## MoReS4, sheet, +3% biaxial strain in its plane
PBE results
average DOS within approximately ±0.2 eV of the Fermi level: 0.497 states/eV per atom
strain energy Es: 10.46 meV atom⁻¹
mean normal membrane stress (tension positive): 1.912 N/m

## Fe2PtNi (P4mm), +3% [001] uniaxial strain, lateral dimensions fixed
PBEsol results
remark: doubtful
strain energy Es: 9.811 meV atom⁻¹

## cubic double perovskite Sr2CdWO6, under 2 GPa
r2SCAN results
effective mass of electrons: 2.07 m₀

## K3TiF7 (P4/mbm)
PET-MAD-S 1.6 (machine-learned potential) results
volume: 15.7 Å3/atom